{"compound": "monoclinic InAl2Ga3N6", "space_group": "Pm, No. 6", "method": "TPSS", "mixing energy relative to InGa5N6 and InAl5N6 in the Pm structure [meV per atom]": -4.019}